Calculated properties

At the LDA+U level, Lu2O2Cl5 [Cmmm] (on the lattice of U2O2Cl5) shows a DOS within ~0.2 eV of EF of 1.799 states/eV per atom. According to DFT-r2SCAN, DyZnSi [P-6m2] has a DOS within ~0.2 eV of EF of 1.542 states/eV per atom, a Fermi velocity averaged over the Fermi surface of 1.583 10⁵ m/s, a spin polarisation in the vicinity of the Fermi level of -76.46 % and a largest local spin magnetic moment μ_spin of 4.942 μ_B. According to DFT-PBEsol, Pd₂Ni₃In₂ [C2/m] (under +3% shear between [100] and [010]) has a DOS within ~0.2 eV of EF of 0.708 states/eV per atom, a total energy per atom referenced to zero strain of 2.671 meV atom⁻¹ and a stress in shear of 2.042 GPa. At the r2SCAN+D3(BJ) level, tantalum disulfide [R3̄m] (pressure: 4 GPa) shows a DOS within ~0.2 eV of EF of 0.467 states/eV per atom and a Fermi velocity averaged over the Fermi surface of 5.660 10⁵ m/s. At the DFT-HSE06 level, Ti₃Mo₂Al [P4/mmm] (pressure: 12 GPa) shows a DOS within ~0.2 eV of EF of 0.654 states/eV per atom. At the rMS-RPBEl level, SrNi₂P₂ [I4/mmm] (+1.2% isotropic strain within the (110) plane) shows a DOS within ~0.2 eV of EF of 0.611 states/eV per atom, a total energy per atom referenced to zero strain of 1.123 meV atom⁻¹ and a direction-averaged in-plane stress σip (positive for tension) of 1.127 GPa. According to WC, L10 VRh has a DOS within ~0.2 eV of EF of 1.083 states/eV per atom and a Fermi velocity averaged over the Fermi surface of 4.418 10⁵ m/s. According to rev-vdW-DF2, Mn₆NiBi₂ [P6̄2m] (-1% isotropic strain within the (101̄0) plane) has a DOS within ~0.2 eV of EF of 0.574 states/eV per atom and a largest local spin magnetic moment μ_spin of 3.608 μ_B. At the DFT-PBEsol level, LuAlSi₂ [P3̄m1] shows a DOS within ~0.2 eV of EF of 0.269 states/eV per atom. According to DFT (LDA), Ag₄In₃ [I4/mmm] (remark: doubtful) has a DOS within ~0.2 eV of EF of 0.269 states/eV per atom. At the DFT-HSE06 level, URhIn [P6̄2m] (+1.5% biaxial (0001) strain at constant perpendicular cell length) shows a DOS within ~0.2 eV of EF of 0.630 states/eV per atom, a spin polarisation in the vicinity of the Fermi level of 8.67 % and a largest local spin magnetic moment μ_spin of 2.096 μ_B. At the DFT-r2SCAN level, FeCoPt₂ [P4/mmm] shows a DOS within ~0.2 eV of EF of 0.413 states/eV per atom, a Fermi velocity averaged over the Fermi surface of 5.801 10⁵ m/s, a spin polarisation in the vicinity of the Fermi level of -31.28 % and a largest local spin magnetic moment μ_spin of 3.283 μ_B.